With r2SCAN+rVV10, we obtain for Y+Ta co-substituted Hf0.5Zr0.5O2 with the tetragonal P42/nmc structure (cation-site fractions: 6.25% Y, 6.25% Ta) (clamped to the polar phase's (001) plane at -2% biaxial strain, in its own lowest orientation, one quasi-random Hf14Zr14Y2Ta2O64 cell) a mean bond length of Zr of 2.147 Å.
With r2SCAN+rVV10, we obtain for Bi/K co-doped perovskite BaZrO3 (1 Bi_Ba + 1 K_Ba per 8 f.u.) (lowest arrangement found, stress-free, space group Pm) (remark: not checked against measurements) a mean bond length of Zr of 2.098 Å, a shortest bond of Zr of 2.016 Å, an effective coordination number of Zr of 5.9, a largest displacement of Zr from its ideal site of 0.14 Å and a largest displacement of O from its ideal site of 0.37 Å.
Calculations on (Bi, Li) co-doped SrZrO3 perovskite (1 Bi and 1 Li on Sr sites per 8 f.u.) (lowest arrangement found, stress-free, space group Pm) with r2SCAN+rVV10 (remark: not checked against measurements; another form of the cell is lower in this method) yield a mean bond length of Zr of 2.099 Å, a shortest bond of Zr of 2.029 Å, an effective coordination number of Zr of 6, a largest displacement of Zr from its ideal site of 0.10 Å and a largest displacement of O from its ideal site of 0.65 Å.